N-on-O substitutional defect near the amorphous HfO2/amorphous InGa3Zn2O8 heterointerface, 1.5 Å deep in the a-InGa3Zn2O8 layer measured from interface 1, bonded to 2 Ga and 1 Hf | HSE06 (remark: one site in one model; the glass itself may hold the carrier; a nearby site is lower; a lower state of another sort isn't counted; includes a wider rearrangement of the stack; not converged with the cell's size; an unsure charge correction; this method missed its lab check) | transition level above valence band of amorphous InGa3Zn2O8 (+3/+1) 2.62 eV | transition level below conduction band of amorphous InGa3Zn2O8 (+3/+1) 0.24 eV | transition level above valence band of amorphous HfO2 (+3/+1) 2.11 eV | transition level below conduction band of amorphous HfO2 (+3/+1) 3.45 eV